Calculated properties

monoclinic (P21/c) ZrO2 with Si on 6.25% of the cation sites (clamped to the polar phase's (001) plane at 0% biaxial strain, in its own lowest orientation, one quasi-random Zr30Si2O64 cell) was studied in HSE06 on r²SCAN+rVV10 geometries (remark: not checked against measurements), where its computed band gap (counting any defect levels) equals 5.4 eV.
Within B2GP-PLYP-D3(BJ)//ωB97X-D3(BJ), the gas-phase dissociative ionization e⁻ + tBuNHNH2 → (CH3)3CNNH2⁺ + H + 2 e⁻ (parent molecule: tert-butylhydrazine) (remark: this method's mean absolute error is over its lab check's limit) is found to have a thermodynamic threshold energy at 0 K of 9.84 eV.
A surface Ir atom (bonded to 9 Ir, and to Se of the adsorbate; 0.1 Å above the adsorbate-free surface's top heavy atom; one of 2 alike) beside reacted H2Se (split into Se (on Ir) and 2 × H (on Ir)) on pristine iridium (111) substrate (adsorbate coverage of 0.98 per nm²) was studied in r²SCAN ΔSCF on r²SCAN+rVV10 geometries (remark: its lab check passed, but had no case like this; other products may be lower), where its BE(Ir 4f7/2) relative to the Fermi edge with single-line experimental calibration equals 60.52 eV, its XPS chemical shift of Ir 4f7/2 from the substrate component equals -0.29 eV, its Ir 4f7/2 initial-state shift vs. the substrate line equals -0.34 eV and its final-state (screening) contribution to the Ir 4f7/2 binding energy shift from the substrate line equals 0.05 eV.
The jump of one matrix nickel atom into an adjacent vacant nickel site in Ni2Si (Pnma) (Ni(4c) → Ni(4c), d = 2.56 Å, jump vector (-0.13, 0, -0.35) in units of a, b, c, nearest neighbor Si at 2.32 Å from the initial site and 2.29 Å from the final site) was studied in RPBE (remark: not checked against measurements), where its migration energy Em equals 0.97 eV and its energy barrier for the reverse jump equals 0.96 eV.
A Ti dopant on a Hf site complexed with a N dopant on an O site in m-HfO2 (q = +2, 3-coordinate O site, point group C1) was studied in HSE06 at r²SCAN's lattice, where its N-O bond distance at the defect site equals 1.361 angstrom.
Al(CH3CH(CH3)O) adsorbed on Al-terminated Al3Ti(110) was studied in rev-vdW-DF2, where its net charge of the adsorbed species by Bader analysis equals -0.13 e, its work function shift on adsorption at 1 adsorbate per 1.4 nm² equals -0.24 eV and its highest adsorbate normal-mode frequency (harmonic approximation) equals 3019 cm-1.
nitrogen substituting for oxygen in amorphous InGaZnO4 with a low density of 5.24 g/cm³ (charge 0, with N bonded to Ga at 1.88 Å, Zn at 1.90 Å, In at 2.16 Å) was studied in r2SCAN (remark: a learned potential made the glass), where its Bader charge q_Bader of that N equals -1.16 e.
a neutral Ru atom interacting with a neutral Ag atom in vacuum (lowest electronic state found, head-on collision, vs. center-of-mass energy) was studied in scalar-relativistic CCSD(T) (remark: not checked against measurements), where its distance of closest approach at 1000 eV equals 0.697 angstrom.
A Pb dopant on a Si site in alpha-quartz SiO2 (overall spin moment 1 μB when the defect charge is -1, 0 μB when it is -2) was studied in r2SCAN, where its mass-weighted lattice relaxation ΔQ between the -1 and -2 charge states equals 10.74 amu^½ Å and its maximum displacement of any atom between the q = -1 and q = -2 geometries equals 1.06 angstrom.
Within RPBE on rescaled r²SCAN geometries, the F interstitial in WN (Pm-3m) (lowest-energy site, F kicks out N and occupies its site, F coordinated by 4 W and 1 N, host N displaced off-lattice, F referenced to HF with H2 as by-product) (remark: not checked against measurements; the lowest interstitial has a host atom off its site, which may take a high barrier to reach; in the undisturbed crystal it would dissolve less, bind to vacancies much more strongly and perhaps move faster) is found to have a solution energy E_sol excluding zero-point energy of 2.36 eV and a solution energy including r2SCAN zero-point energy of 2.31 eV.
A free-standing 2.98 nm thick (0001) film of WC (P-6m2) (21 atomic layers, both faces W-terminated) was studied in r2SCAN, where its g(EF), electronic density of states per atom at the Fermi level equals 0.158 states/(eV atom).
Within optB88-vdW//rev-vdW-DF2, the dissociation of adsorbed CH3I into adsorbed CH3 and I on Mo(111) (remark: not checked against measurements) is found to have a reaction energy at infinite separation of the adsorbed species of -2.17 eV.
Within HISS, a Ga vacancy near the interface of Al2O3 on GaN(0001) (1.6 Å deep in GaN from interface 2, the N-polar (000-1) face of GaN in contact with Al2O3, 4-fold N coordinated) (remark: one site in one model; a metastable level in HSE06; the same calculation in HSE06 missed its lab check) is found to have a (0/-1) charge transition level above the VBM of GaN of 1.77 eV.
Within RPBE//rev-vdW-DF2, the dissociation of adsorbed AlF2 into adsorbed AlF and F on Ru(0001) is found to have an activation energy (Ea) relative to the adsorbed reactant state of 1.05 eV.
Within PBE0-D3(BJ), the gas-phase reaction Hf(MeCp)2Me(OMe) + HF → Hf(MeCp)MeF(OMe) + MeCpH (remark: not checked against measurements; the barrier from the reactants' complex may be much higher) is found to have an enthalpy of activation at 298 K (one step, relative to separated reactants) of 40.9 kJ/mol and an entropic term ΔS‡ of the one-step barrier at 298 K and 1 bar, measured from separated reactants of -138 J/(mol K).
An O atom (bonded to 2 Ga and 1 Zn; 3.98 Å from the defect) at interstitial H (charge -1; as a hydroxyl; nearest metals Zn at 2.3 Å, Ga at 2.4 Å, Ga at 2.4 Å, In at 2.8 Å and In at 3.2 Å) in amorphous multicomponent oxide with In, Ga and Zn cations in a mole ratio of 1:3:2 was studied in r2SCAN (remark: not checked against measurements; a learned potential made the glass; metals trap two of the electrons, and in HSE06 such forms are almost never as stable as charge +1; includes a lasting rearrangement of the glass; without the cell's charged background, about 0.2 eV higher per unit of positive charge; with the core hole its sign may differ), where its initial-state chemical shift of the O 1s binding energy from its mean in the defect-free film equals -0.18 eV and its O 1s binding energy shift in the initial-state approximation, relative to the same atom without the defect equals -0.14 eV.
Reacted NH2 (split into NH (on W) and H (on W)) on bare W(110) (coverage 0.88 per nm²) was studied in r²SCAN on r²SCAN+rVV10 geometries (remark: other products may be lower), where its Φ (with adsorbate) equals 4.60 eV.
Within RPBE//rev-vdW-DF2, the reaction Al(CH3CH(CH2)CH3)(CH2CHCH2)* → Al(CH3CH(CH2)CH3)* + CH2CHCH2* on Al/Rh-terminated RhAl(110) (remark: this method puts whole depositions too far uphill) is found to have a reaction energy at infinite separation of the adsorbed species of -0.49 eV.
a near-interface C dangling bond (top-layer C_Si, three C–C back bonds) in model 4 of polar-face 4H-SiC/SiO2 (0.9 Å into the 4H-SiC from interface 1, the Si face, (0001), of 4H-SiC against SiO2, total charge +1, reaction: C-H + H in a bond of the channel → bare C + H2) was studied in HISS + transition-state theory with a kT/h prefactor (remark: one path at one site in one model; the bonds that change differ from those named; the reactants have a lower arrangement; the same calculation in HSE06 missed its lab check), where its log10 of the zero-point-energy-corrected forward reaction frequency in Hz (s⁻¹) at 125 °C equals -9.0 and its log10 of the zero-point-energy-corrected forward reaction frequency in Hz (s⁻¹) at 400 °C equals 0.2.
the reaction SiF2CH3* → SiFCH3* + F* on Si-terminated C49-TiSi2(021) (axes a < c < b) was studied in rev-vdW-DF2, where its stretched Si-F bond length in the TS geometry (bond breaking) equals 2.02 angstrom, its magnitude of the imaginary frequency at the transition state in the rigid-slab approximation equals 107 cm-1, its net adsorbate charge at the transition state from Bader analysis equals -0.67 e and its ZPE(TS) − ZPE(reactant state) equals -0.04 eV.
Interstitial Fe in β-Si3N4 (P63/m) (charge +1, spin 3/2, about S6 symmetry, nucleus: Fe with 6 N at 2.44 Å, part of the defect and with the most spin) was studied in HSE06, where its integrated spin magnetization in the atom's Voronoi volume equals 2.933 electrons, its s-projected spin magnetization within the atom's PAW sphere equals 0.016 electrons, its local p-channel spin population (PAW-sphere projection) equals 0.008 electrons and its d-orbital spin population in the atom's PAW sphere equals 2.831 electrons.
Within scalar-relativistic r²SCAN, a neutral C atom interacting with a neutral Os atom in vacuum (lowest potential curve found, separated-atom asymptote set to zero) (remark: not checked against measurements) is found to have an E_int at R = 0.2 Å of 7204.8 eV, an E_int at R = 0.25 Å of 4405.9 eV, an E_int at R = 0.3 Å of 2876.0 eV, an E_int at R = 0.35 Å of 1938.4 eV, an E_int at R = 0.4 Å of 1339.6 eV and an E_int at R = 0.45 Å of 950.9 eV.
the gas-phase dissociative ionization e⁻ + SnCl3(OEt) → SnCl3 + OEt⁺ (rearranged) + 2 e⁻ was studied in B2GP-PLYP-D3(BJ)//ωB97X-D3(BJ) (remark: not checked against measurements), where its thermodynamic threshold energy at 0 K equals 9.39 eV.
a neutral C atom interacting with a neutral W atom in vacuum (spin-polarized (unrestricted), lowest state found) was studied in scalar-relativistic r²SCAN, where its twice the total spin projection (2S_z) at 0.5 Å equals 0.00, its twice the total spin projection (2S_z) at 0.6 Å equals 2, its twice the total spin projection (2S_z) at 0.7 Å equals 2, its twice the total spin projection (2S_z) at 0.8 Å equals 2, its twice the total spin projection (2S_z) at 0.9 Å equals 4 and its twice the total spin projection (2S_z) at 1.2 Å equals 2.